Relaxed structures from a DFT study of RuCp2 adsorbed on Ge(110), with one H on each top Ge atom

They can include metastable forms and reference structures, such as a clean host or a free molecule. Learned potentials proposed many of the starting structures, and made any amorphous part.

A slab (C10Ge60H34Ru), relaxed in r2SCAN+rVV10 with the first 24 atoms held:
105
Lattice="11.9997 0 0 0 11.3135 0 0 0 31" pbc="T T F"
H 2 0.518 5
H 6 0.518 5
H 10 0.518 5
H 0 3.724 5
H 4 3.724 5
H 8 3.724 5
H 2 6.175 5
H 6 6.175 5
H 10 6.175 5
H 0 9.381 5
H 4 9.381 5
H 8 9.381 5
Ge 2 1.414 6.253
Ge 6 1.414 6.253
Ge 10 1.414 6.253
Ge 0 2.828 6.253
Ge 4 2.828 6.253
Ge 8 2.828 6.253
Ge 2 7.071 6.253
Ge 6 7.071 6.253
Ge 10 7.071 6.253
Ge 0 8.485 6.253
Ge 4 8.485 6.253
Ge 8 8.485 6.253
Ge 2.001 -0.001 8.234
Ge 6.001 -0.001 8.233
Ge 0.001 4.244 8.232
Ge 4 4.243 8.233
Ge 8.001 4.244 8.233
Ge 2.001 5.656 8.231
Ge 6 5.656 8.233
Ge 10.001 5.657 8.233
Ge 0.001 9.9 8.234
Ge 4.001 9.9 8.233
Ge 8.001 9.9 8.233
Ge 10.001 11.312 8.231
Ge 2 1.413 10.228
Ge 6.003 1.414 10.225
Ge 10.002 1.413 10.221
Ge 0.001 2.829 10.224
Ge 4.001 2.828 10.225
Ge 8.002 2.83 10.224
Ge 2.001 7.07 10.222
Ge 6 7.071 10.226
Ge 10.002 7.071 10.226
Ge 0.003 8.487 10.228
Ge 4 8.488 10.226
Ge 8.001 8.485 10.225
Ge 2 0.005 12.227
Ge 6.004 0 12.217
Ge 0.002 4.239 12.218
Ge 4.002 4.244 12.216
Ge 8.002 4.244 12.218
Ge 2.001 5.656 12.214
Ge 6.002 5.658 12.22
Ge 10.003 5.656 12.219
Ge 0.002 9.899 12.226
Ge 4.002 9.905 12.218
Ge 8.003 9.898 12.218
Ge 10.001 11.312 12.211
Ge 1.998 1.44 14.201
Ge 6.002 1.427 14.191
Ge 10.001 1.423 14.184
Ge 4.005 2.816 14.189
Ge 8.002 2.81 14.188
Ge 11.994 2.821 14.199
Ge 2.011 7.088 14.183
Ge 6.003 7.088 14.192
Ge 10.002 7.083 14.194
Ge 0.006 8.466 14.2
Ge 4.006 8.475 14.188
Ge 8.004 8.47 14.193
H 6.001 0.533 15.445
H 9.992 0.514 15.426
H 4.024 3.72 15.438
H 8.002 3.711 15.44
H 2.032 6.188 15.429
H 5.999 6.192 15.445
H 9.994 6.178 15.444
H 4.001 9.369 15.443
H 8.005 9.368 15.445
H 2.006 0.539 15.453
H 11.976 3.714 15.452
H 0.006 9.361 15.455
H 2.174 4.193 16.908
H 0.013 1.256 17.035
H 9.861 2.897 17.043
H 0.023 5.824 16.98
C 1.696 4.574 17.797
C 0.557 5.438 17.836
C 11.528 1.669 17.907
C 10.389 2.533 17.912
Ru 0.07 3.565 18.837
C 2.094 4.308 19.143
C 0.251 5.704 19.206
C 11.909 1.435 19.264
C 10.066 2.83 19.272
H 2.924 3.69 19.447
H 0.732 0.818 19.593
H 9.253 3.455 19.607
H 11.447 6.327 19.566
C 1.201 5.006 20.013
C 11.006 2.152 20.107
H 1.239 5.006 21.092
H 11.028 2.174 21.185

A slab (C10Ge60H34Ru), relaxed in r2SCAN+rVV10 with the first 24 atoms held:
105
Lattice="11.9997 0 0 0 11.3135 0 0 0 31" pbc="T T F"
H 2 0.518 5
H 6 0.518 5
H 10 0.518 5
H 0 3.724 5
H 4 3.724 5
H 8 3.724 5
H 2 6.175 5
H 6 6.175 5
H 10 6.175 5
H 0 9.381 5
H 4 9.381 5
H 8 9.381 5
Ge 2 1.414 6.253
Ge 6 1.414 6.253
Ge 10 1.414 6.253
Ge 0 2.828 6.253
Ge 4 2.828 6.253
Ge 8 2.828 6.253
Ge 2 7.071 6.253
Ge 6 7.071 6.253
Ge 10 7.071 6.253
Ge 0 8.485 6.253
Ge 4 8.485 6.253
Ge 8 8.485 6.253
Ge 2 0 8.233
Ge 6 0 8.234
Ge 9.999 -0.001 8.233
Ge -0.001 4.243 8.233
Ge 4 4.243 8.233
Ge 8 4.244 8.231
Ge 2 5.655 8.232
Ge 6 5.656 8.233
Ge 9.999 5.657 8.234
Ge 0 9.901 8.232
Ge 4 9.901 8.231
Ge 7.999 9.9 8.234
Ge 1.999 1.414 10.226
Ge 6 1.413 10.229
Ge 9.998 1.412 10.225
Ge 4 2.829 10.226
Ge 7.999 2.829 10.221
Ge 11.998 2.828 10.226
Ge 2.001 7.071 10.222
Ge 6 7.07 10.224
Ge 9.999 7.072 10.226
Ge 0.001 8.486 10.223
Ge 4.001 8.487 10.222
Ge 7.998 8.488 10.229
Ge 2 -0.001 12.219
Ge 5.998 0.005 12.229
Ge -0.001 4.243 12.219
Ge 4 4.245 12.217
Ge 7.999 4.243 12.212
Ge 2 5.657 12.213
Ge 6 5.659 12.219
Ge 9.999 5.657 12.217
Ge 0 9.899 12.217
Ge 4 9.9 12.215
Ge 7.997 9.899 12.226
Ge 10 11.309 12.217
Ge 2.001 1.429 14.192
Ge 6.002 1.441 14.204
Ge 10.003 1.425 14.186
Ge 0 2.812 14.191
Ge 3.996 2.82 14.192
Ge 8.01 2.815 14.182
Ge 1.996 7.088 14.184
Ge 5.995 7.079 14.2
Ge 9.998 7.085 14.191
Ge 3.998 8.473 14.187
Ge 7.994 8.464 14.198
Ge 11.997 8.471 14.191
H 2.002 0.534 15.446
H 9.998 0.532 15.441
H 3.977 3.727 15.44
H 8.04 3.721 15.424
H 11.996 3.707 15.445
H 1.988 6.181 15.431
H 10.007 6.183 15.443
H 0 9.367 15.444
H 3.992 9.38 15.431
H 6.003 0.546 15.459
H 5.989 6.188 15.456
H 7.997 9.361 15.453
H 5.954 4.008 16.813
H 3.805 6.931 16.861
H 8.119 5.582 17.169
H 5.971 8.519 17.198
C 6.372 4.308 17.762
C 4.236 7.232 17.804
C 7.518 5.142 17.95
C 5.383 8.066 17.983
Ru 5.781 6.105 18.843
C 5.878 3.938 19.049
C 3.754 6.859 19.096
H 5.023 3.309 19.243
H 2.897 6.235 19.296
C 7.732 5.285 19.355
C 5.609 8.208 19.386
H 8.524 5.852 19.821
H 6.399 8.782 19.845
C 6.718 4.542 20.035
C 4.603 7.462 20.074
H 6.609 4.449 21.104
H 4.5 7.373 21.144

A slab (C10Ge60H34Ru), relaxed in r2SCAN+rVV10 with the first 24 atoms held:
105
Lattice="11.9997 0 0 0 11.3135 0 0 0 31" pbc="T T F"
H 2 0.518 5
H 6 0.518 5
H 10 0.518 5
H 0 3.724 5
H 4 3.724 5
H 8 3.724 5
H 2 6.175 5
H 6 6.175 5
H 10 6.175 5
H 0 9.381 5
H 4 9.381 5
H 8 9.381 5
Ge 2 1.414 6.253
Ge 6 1.414 6.253
Ge 10 1.414 6.253
Ge 0 2.828 6.253
Ge 4 2.828 6.253
Ge 8 2.828 6.253
Ge 2 7.071 6.253
Ge 6 7.071 6.253
Ge 10 7.071 6.253
Ge 0 8.485 6.253
Ge 4 8.485 6.253
Ge 8 8.485 6.253
Ge 0 4.244 8.232
Ge 4 4.244 8.234
Ge 8 4.244 8.23
Ge 2 5.657 8.234
Ge 6 5.657 8.233
Ge 10 5.656 8.233
Ge 0 9.899 8.233
Ge 4 9.899 8.233
Ge 8 9.899 8.234
Ge 2 11.311 8.23
Ge 6 11.312 8.233
Ge 10 11.311 8.232
Ge 2 1.414 10.219
Ge 6 1.412 10.226
Ge 9.999 1.414 10.222
Ge 0 2.828 10.223
Ge 4 2.829 10.226
Ge 7.999 2.828 10.219
Ge 1.999 7.069 10.228
Ge 6 7.07 10.226
Ge 10.001 7.069 10.227
Ge -0.001 8.486 10.227
Ge 4 8.485 10.226
Ge 8.001 8.486 10.228
Ge 2 -0.001 12.209
Ge 6 -0.001 12.221
Ge 9.998 0.008 12.22
Ge 0.001 4.234 12.222
Ge 4 4.242 12.222
Ge 7.999 4.242 12.209
Ge 1.998 5.654 12.221
Ge 6 5.657 12.219
Ge 10.002 5.651 12.219
Ge 4 9.898 12.219
Ge 8.002 9.901 12.221
Ge 11.997 9.903 12.219
Ge 2.004 1.419 14.184
Ge 6.001 1.43 14.194
Ge 9.995 1.433 14.198
Ge 0.003 2.807 14.2
Ge 3.999 2.811 14.194
Ge 7.995 2.821 14.183
Ge 1.999 7.085 14.193
Ge 6 7.086 14.193
Ge 10 7.084 14.19
Ge -0.001 8.47 14.19
Ge 3.999 8.47 14.193
Ge 8.001 8.47 14.193
H 2.02 0.504 15.421
H 6.009 0.536 15.449
H 9.983 0.519 15.438
H 0.014 3.719 15.441
H 3.991 3.704 15.45
H 7.978 3.736 15.421
H 1.995 6.19 15.448
H 6.001 6.189 15.446
H 10.002 6.189 15.447
H 3.998 9.366 15.446
H 8.005 9.365 15.448
H 11.997 9.364 15.446
H 11.958 0.12 16.933
H 9.989 4.017 16.963
H 8.621 1.694 17.174
H 1.318 2.441 17.205
C 0.221 0.598 17.864
C 9.716 3.52 17.881
C 0.94 1.825 18.007
C 8.993 2.292 17.992
Ru 10.962 2.048 18.9
C 11.918 0.11 19.172
C 10.006 3.981 19.202
C 8.837 1.994 19.38
C 1.081 2.094 19.402
H 11.384 10.514 19.4
H 10.539 4.884 19.454
H 8.331 1.134 19.79
H 1.581 2.947 19.835
C 0.451 1.034 20.122
C 9.462 3.038 20.128
H 0.389 0.945 21.196
H 9.513 3.105 21.203

A slab (C10Ge60H34Ru), relaxed in r2SCAN+rVV10 with the first 24 atoms held:
105
Lattice="11.9997 0 0 0 11.3135 0 0 0 31" pbc="T T F"
H 2 0.518 5
H 6 0.518 5
H 10 0.518 5
H 0 3.724 5
H 4 3.724 5
H 8 3.724 5
H 2 6.175 5
H 6 6.175 5
H 10 6.175 5
H 0 9.381 5
H 4 9.381 5
H 8 9.381 5
Ge 2 1.414 6.253
Ge 6 1.414 6.253
Ge 10 1.414 6.253
Ge 0 2.828 6.253
Ge 4 2.828 6.253
Ge 8 2.828 6.253
Ge 2 7.071 6.253
Ge 6 7.071 6.253
Ge 10 7.071 6.253
Ge 0 8.485 6.253
Ge 4 8.485 6.253
Ge 8 8.485 6.253
Ge 2 -0.001 8.233
Ge 6 -0.001 8.233
Ge 9.999 -0.001 8.233
Ge -0.001 4.242 8.233
Ge 4 4.242 8.233
Ge 8 4.242 8.233
Ge 1.999 5.655 8.232
Ge 6 5.655 8.232
Ge 10 5.656 8.233
Ge -0.001 9.901 8.233
Ge 4 9.901 8.232
Ge 8 9.901 8.233
Ge 2 1.411 10.227
Ge 5.999 1.411 10.227
Ge 9.999 1.411 10.227
Ge -0.001 2.827 10.225
Ge 3.999 2.828 10.226
Ge 7.999 2.827 10.225
Ge 1.999 7.072 10.22
Ge 6 7.072 10.221
Ge 9.999 7.072 10.224
Ge -0.001 8.487 10.225
Ge 3.999 8.486 10.223
Ge 8 8.487 10.226
Ge 3.999 4.25 12.214
Ge 8 4.244 12.216
Ge 11.998 4.244 12.216
Ge 1.996 5.659 12.212
Ge 6.001 5.66 12.213
Ge 9.999 5.657 12.216
Ge -0.001 9.896 12.223
Ge 3.999 9.892 12.221
Ge 7.999 9.896 12.223
Ge 2 11.309 12.221
Ge 5.998 11.309 12.22
Ge 9.999 11.311 12.222
Ge 2.001 1.438 14.185
Ge 5.998 1.438 14.184
Ge 9.999 1.429 14.193
Ge 3.999 2.823 14.186
Ge 8.001 2.817 14.189
Ge 11.997 2.816 14.189
Ge 1.997 7.083 14.187
Ge 6 7.084 14.189
Ge 9.998 7.079 14.193
Ge 3.998 8.464 14.195
Ge 8.002 8.467 14.198
Ge 11.995 8.466 14.197
H 9.999 0.536 15.448
H 2.005 0.554 15.447
H 5.994 0.554 15.446
H 0.001 3.712 15.443
H 3.999 3.715 15.443
H 7.998 3.712 15.443
H 1.998 6.164 15.425
H 5.999 6.166 15.428
H 9.998 6.18 15.444
H 3.997 9.357 15.448
H 8.009 9.364 15.449
H 11.986 9.364 15.448
H 2.131 10.035 16.704
H 5.836 10.052 16.714
H 2.171 7.452 17.485
H 5.83 7.474 17.51
C 2.154 9.68 17.723
C 5.809 9.703 17.735
C 2.175 8.313 18.136
C 5.808 8.339 18.156
H 2.141 0.263 18.912
H 5.781 0.293 18.913
Ru 3.98 9.3 18.858
C 2.158 10.498 18.893
C 5.782 10.528 18.9
C 2.189 8.286 19.564
C 5.782 8.319 19.584
C 2.179 9.636 20.032
C 5.766 9.672 20.044
H 2.201 7.401 20.181
H 5.78 7.438 20.207
H 2.182 9.949 21.064
H 5.749 9.991 21.074

A slab (C10Ge60H34Ru), relaxed in r2SCAN+rVV10 with the first 24 atoms held:
105
Lattice="11.9997 0 0 0 11.3135 0 0 0 31" pbc="T T F"
H 2 0.518 5
H 6 0.518 5
H 10 0.518 5
H 0 3.724 5
H 4 3.724 5
H 8 3.724 5
H 2 6.175 5
H 6 6.175 5
H 10 6.175 5
H 0 9.381 5
H 4 9.381 5
H 8 9.381 5
Ge 2 1.414 6.253
Ge 6 1.414 6.253
Ge 10 1.414 6.253
Ge 0 2.828 6.253
Ge 4 2.828 6.253
Ge 8 2.828 6.253
Ge 2 7.071 6.253
Ge 6 7.071 6.253
Ge 10 7.071 6.253
Ge 0 8.485 6.253
Ge 4 8.485 6.253
Ge 8 8.485 6.253
Ge 2 0 8.234
Ge 6 0 8.234
Ge 10.001 0 8.233
Ge 0.001 4.242 8.233
Ge 3.999 4.242 8.233
Ge 8 4.243 8.234
Ge 2 5.656 8.234
Ge 5.999 5.654 8.231
Ge 10.001 5.655 8.233
Ge 0.001 9.9 8.234
Ge 4 9.9 8.234
Ge 8 9.903 8.226
Ge 2.001 1.414 10.228
Ge 6 1.414 10.227
Ge 10.001 1.414 10.226
Ge 0 2.83 10.228
Ge 4 2.83 10.227
Ge 8.001 2.83 10.228
Ge 2 7.069 10.228
Ge 6.001 7.069 10.22
Ge 10 7.069 10.224
Ge 0 8.485 10.227
Ge 4.001 8.485 10.228
Ge 8 8.484 10.209
Ge 4.003 4.246 12.22
Ge 8.001 4.247 12.22
Ge 11.996 4.247 12.222
Ge 2.001 5.656 12.224
Ge 6.002 5.662 12.217
Ge 9.998 5.665 12.224
Ge -0.001 9.901 12.221
Ge 4.004 9.898 12.224
Ge 8 9.885 12.202
Ge 2.002 11.311 12.221
Ge 6.007 11.308 12.217
Ge 9.994 11.308 12.216
Ge 2.001 1.43 14.191
Ge 6.004 1.423 14.192
Ge 9.997 1.423 14.19
Ge 4.005 2.81 14.189
Ge 8.001 2.813 14.191
Ge 11.997 2.809 14.189
Ge 2 7.089 14.194
Ge 6.007 7.089 14.192
Ge 9.995 7.098 14.198
Ge 0 8.475 14.196
Ge 4.004 8.469 14.199
Ge 7.997 8.485 14.191
H 2.001 0.535 15.446
H 6.006 0.528 15.448
H 9.996 0.528 15.445
H 4.007 3.704 15.446
H 8.003 3.708 15.447
H 11.993 3.703 15.446
H 1.997 6.192 15.448
H 6.004 6.167 15.426
H 10.003 6.191 15.444
H 0.005 9.375 15.448
H 7.991 9.44 15.389
H 4.005 9.367 15.453
H 8.12 6.423 17.463
C 7.979 7.475 17.662
H 5.749 7.688 17.697
C 6.722 8.145 17.783
H 10.076 8.253 17.793
C 9.015 8.444 17.838
C 6.981 9.528 18.033
C 8.398 9.713 18.067
H 6.237 10.298 18.163
H 8.912 10.649 18.224
Ru 7.82 8.339 19.655
H 8.256 5.798 21.032
C 8.051 6.841 21.219
H 5.812 6.922 21.237
C 6.756 7.436 21.327
H 10.098 7.738 21.386
C 9.027 7.869 21.406
C 6.932 8.832 21.581
C 8.335 9.099 21.63
H 6.143 9.556 21.717
H 8.791 10.06 21.809

A slab (C10Ge60H34Ru), relaxed in r2SCAN+rVV10 with the first 24 atoms held:
105
Lattice="11.9997 0 0 0 11.3135 0 0 0 31" pbc="T T F"
H 2 0.518 5
H 6 0.518 5
H 10 0.518 5
H 0 3.724 5
H 4 3.724 5
H 8 3.724 5
H 2 6.175 5
H 6 6.175 5
H 10 6.175 5
H 0 9.381 5
H 4 9.381 5
H 8 9.381 5
Ge 2 1.414 6.253
Ge 6 1.414 6.253
Ge 10 1.414 6.253
Ge 0 2.828 6.253
Ge 4 2.828 6.253
Ge 8 2.828 6.253
Ge 2 7.071 6.253
Ge 6 7.071 6.253
Ge 10 7.071 6.253
Ge 0 8.485 6.253
Ge 4 8.485 6.253
Ge 8 8.485 6.253
Ge 1.999 0 8.233
Ge 6.001 0 8.233
Ge 10 0 8.234
Ge -0.001 4.242 8.233
Ge 4 4.243 8.233
Ge 8.001 4.242 8.233
Ge 1.999 5.653 8.23
Ge 6.001 5.655 8.233
Ge 10 5.656 8.234
Ge -0.001 9.9 8.234
Ge 4 9.903 8.227
Ge 8 9.899 8.234
Ge 2 1.415 10.226
Ge 6.001 1.414 10.227
Ge 10 1.413 10.228
Ge 0 2.83 10.226
Ge 4.001 2.83 10.227
Ge 8 2.831 10.228
Ge 2 7.069 10.219
Ge 6.001 7.068 10.226
Ge 10 7.069 10.228
Ge 0.001 8.485 10.227
Ge 4.001 8.482 10.209
Ge 8 8.485 10.227
Ge 0.004 4.245 12.22
Ge 4 4.246 12.22
Ge 7.997 4.246 12.223
Ge 2.001 5.663 12.215
Ge 5.999 5.663 12.227
Ge 10.001 5.656 12.224
Ge 0.003 9.897 12.223
Ge 4 9.887 12.199
Ge 8 9.899 12.222
Ge 2.006 11.308 12.214
Ge 5.995 11.307 12.215
Ge 10.002 11.31 12.22
Ge 2.004 1.422 14.19
Ge 5.997 1.422 14.19
Ge 10.002 1.429 14.191
Ge 0.006 2.81 14.189
Ge 4 2.812 14.191
Ge 7.998 2.808 14.191
Ge 2.01 7.089 14.189
Ge 5.991 7.098 14.2
Ge 10.001 7.089 14.197
Ge 0.006 8.468 14.199
Ge 3.997 8.489 14.186
Ge 7.999 8.472 14.198
H 2.007 0.525 15.445
H 5.994 0.526 15.445
H 10.003 0.534 15.446
H 0.008 3.702 15.446
H 4.001 3.706 15.448
H 7.995 3.7 15.448
H 2.01 6.161 15.419
H 10.001 6.19 15.45
H 3.997 9.45 15.379
H 8.002 9.373 15.449
H 5.99 6.197 15.45
H 0.008 9.366 15.452
H 3.98 6.534 17.61
H 1.557 7.719 17.553
C 3.788 7.589 17.73
C 2.504 8.217 17.694
C 4.771 8.606 17.937
C 2.693 9.622 17.877
H 1.916 10.37 17.883
H 5.837 8.454 18.001
C 4.094 9.863 18.028
H 4.56 10.826 18.168
Ru 3.415 8.567 19.641
H 1.271 7.248 21.126
H 3.719 6.119 21.21
C 3.502 7.171 21.31
C 2.205 7.769 21.266
C 2.362 9.178 21.445
C 4.46 8.211 21.517
H 1.567 9.907 21.464
H 5.528 8.082 21.602
C 3.755 9.451 21.6
H 4.197 10.423 21.756
